gaseous NiBr2 (name: nickel dibromide) was studied in r2SCAN-D4//ωB97X-D3(BJ) (remark: not checked against measurements; not a one-electron transition, so may not be a spectrum's first strong band), where its vertical electron affinity equals 2.68 eV and its anion vertical detachment energy equals 2.83 eV.

W in place of one Ti atom 1.1 Å below the Si/Ti-terminated Ti5Si3(0001) surface was studied in rev-vdW-DF2, where its height of W above the clean surface's top atoms equals -1.18 Å, its displacement of W from the lattice site equals 0.05 Å, its distance from W to the nearest Si equals 2.55 Å, its distance from W to the nearest Ti equals 2.67 Å, its Bader charge of W equals -0.06 e and its largest displacement of a host atom equals 0.06 Å.

Within r2SCAN, interstitial H next to interstitial O in diamond-cubic Ge (space group Fd-3m) (at the measured lattice, charge +1) (remark: such values missed their lab check; one k-point can split like atoms by about 0.3 eV) is found to have an initial-state Ge 2p binding-energy shift from the perfect crystal (mean over 2 atoms 2.1 Å from the defect's centre) of 0.62 eV, an initial-state Ge 2p binding-energy shift from the perfect crystal (mean over 2 atoms 2.8 Å from the defect's centre) of 0.17 eV, an initial-state Ge 2p binding-energy shift from the perfect crystal (mean over 2 atoms 3.2 Å from the defect's centre) of 0.33 eV, an initial-state Ge 2p binding-energy shift from the perfect crystal (mean over 2 atoms 3.4 Å from the defect's centre) of 0.14 eV, an initial-state Ge 2p binding-energy shift from the perfect crystal (mean over 4 atoms 3.8 Å from the defect's centre) of 0.27 eV and an initial-state Ge 2p binding-energy shift from the perfect crystal (mean over 2 atoms 3.9 Å from the defect's centre) of 0.22 eV.

Within r2SCAN+rVV10, polar orthorhombic (Pca21) Hf0.5Zr0.5O2 with Mg on 6.25% of the cation sites and compensating vacancies on 3.12% of the O sites (stress-free, one quasi-random Hf15Zr15Mg2O62 cell, uniform polarization reversal through the tetragonal structure) (remark: not checked against measurements; the tetragonal structure is distorted) is found to have a switching barrier of 32.9 meV per formula unit, an energy of the reversed state relative to the start, with the dopants left in place of 6.0 meV per formula unit and a spontaneous polarization (half the charge switched along c) of 45.5 μC/cm².